Simulation summary

Formula & Symmetry & Case & Theory & Remark & Formation energy E_f [eV] \\
\hline
ScInGaN3 & P3m1 & neutral N vacancy (next to 3 In and 3 Sc), 24-atom cell, from the pure elements & revTPSS & doubtful: it includes the strain energy of another functional's geometry & 2.72 \\
NbTaMo2 & I4/mmm & neutral Nb vacancy, under -3% of biaxial strain in the (001) plane, 32-atom cell, from the pure elements & MACE-MPA-0 (machine-learned potential) & - & 3.37 \\
SnSi5C6 & Cm & neutral silicon vacancy (V_Si) (site 1 of 5), 36-atom cell, μ_i = μ_i(pure element) & revPBE & doubtful: it includes the strain energy of another functional's geometry & 6.35 \\
ZnAl2SiO6 & P-3m1 & neutral aluminum antisite on the zinc site (Al_Zn), 40-atom cell, μ_i = μ_i(pure element) & PET-OMat-S (machine-learned potential) & doubtful: it includes the strain energy of another functional's geometry & -4.46 \\
Hf3TiC2N2 & R3m & neutral Hf vacancy (site 3 of 3), 32-atom cell, from the pure elements & PBEsol & - & 5.76 \\
B2 NiMn & - & neutral manganese vacancy (V_Mn), 32-atom host supercell, Ni-rich regime & PBE & - & 1.39 \\
Pb2CdS2Se & P3m1 & neutral S-on-Se antisite, 24-atom cell, from the pure elements & PBEsol & - & -0.04 \\
zinc blende SiGe & - & neutral germanium antisite on the silicon site (Ge_Si), 32-atom host supercell, Ge-rich regime & LDA & doubtful: it includes the strain energy of another functional's geometry & -0.02 \\
HfZrN2 & P-6m2 & neutral hafnium vacancy (V_Hf), 36-atom cell, μ_i = μ_i(pure element) & PBEsol & - & 4.34 \\
LiAg2Al & Fm-3m & neutral Ag vacancy, 32-atom cell, from the pure elements & PET-OMat-S (machine-learned potential) & - & 0.93 \\
Be5Hf & P6/mmm & neutral beryllium antisite on the hafnium site (Be_Hf), 54-atom host supercell, Be-rich regime & r²SCAN & doubtful: it includes the strain energy of another functional's geometry & 1.37 \\
GeSi4 & R3m & neutral silicon vacancy (V_Si) (site 2 of 8), 40-atom host supercell, Ge-rich regime & PBEsol & doubtful & 3.12 \\